Simulation summary

[DFT-r2SCAN] a-InGaZnO₄ cooled at a rate of 270 × 10¹² K/s, Ga atom (bonded to 4 O; 3.28 Å from the defect) at an O vacancy holding one H (charge -1; as H on metal; the missing O was bonded to 1 In, 1 Ga and 2 Zn; nearest metals Ga at 1.9 Å, Zn at 2.4 Å, Zn at 2.5 Å, In at 2.9 Å and Ga at 3.4 Å) (remark: not checked against measurements; a learned potential made the glass; it may ionize in a larger cell; metals trap two of the electrons, and in HSE06 such forms are almost never as stable as charge +1; without the cell's charged background, about 0.2 eV higher per unit of positive charge; with the core hole its sign may differ): initial-state Ga 1s binding energy relative to the average for gallium in the defect-free film = 0.27 eV, initial-state chemical shift of the Ga 1s XPS binding energy from the same atom's defect-free value = -0.24 eV